[r²SCAN+D4] CdSiP2 (I-42d), +2.4% uniaxial strain along [110]: mean electronic dielectric constant ε_∞ = 9.652, zero-frequency electronic refractive index (directional average) = 3.107 [observed: unstrained CdSiP2 (I-42d): refractive index = 3.379 (at 632.8 nm, along c, 300 K)]
[EV93] AlPO₂S₂ (P1): mean electronic dielectric constant ε_∞ = 3.220, zero-frequency electronic refractive index (directional average) = 1.794
[PBEsol+D3(BJ)] SrLiP (P-6m2) (remark: doubtful): mean electronic dielectric constant ε_∞ = 8.551, zero-frequency electronic refractive index (directional average) = 2.924
[r²SCAN+D3(BJ)-ATM] TlLaK₂I₆ (R3), cell parameters taken from K₂YTlI₆: mean electronic dielectric constant ε_∞ = 3.536, zero-frequency electronic refractive index (directional average) = 1.881, refractive index difference n_e − n_o = 0.002
[r²SCAN+D3(BJ)] CsSrInCl6 (P312): mean electronic dielectric constant ε_∞ = 2.425, zero-frequency electronic refractive index (directional average) = 1.557, refractive index difference n_e − n_o = -0.052
[r2SCAN] AuKRbAs (P2₁/m), (010) biaxial strain, ε = -0.75% (remark: doubtful): mean electronic dielectric constant ε_∞ = 6.188, zero-frequency electronic refractive index (directional average) = 2.488
[PBEsol] Hg₂SnRb₂Te₄ (C2/m) (remark: doubtful): mean electronic dielectric constant ε_∞ = 10.98, zero-frequency electronic refractive index (directional average) = 3.314
[r²SCAN+D3(BJ)-ATM] Sr3Al2MoO9 (P-3m1): mean electronic dielectric constant ε_∞ = 4.603, zero-frequency electronic refractive index (directional average) = 2.145
[PBEsol] antifluorite Li₂Te: mean electronic dielectric constant ε_∞ = 5.070, zero-frequency electronic refractive index (directional average) = 2.252, refractive index difference n_e − n_o = 0.000
[PBEsol] NbNaLi₂Se₄ (I-42m) (remark: doubtful): mean electronic dielectric constant ε_∞ = 7.153, zero-frequency electronic refractive index (directional average) = 2.674
[PBEsol] CsRbNa2S2 (P4mm): mean electronic dielectric constant ε_∞ = 3.841, zero-frequency electronic refractive index (directional average) = 1.960, refractive index difference n_e − n_o = 0.008
[HLE16] NaBrF₂ (P6₃/mmc): mean electronic dielectric constant ε_∞ = 2.049, zero-frequency electronic refractive index (directional average) = 1.431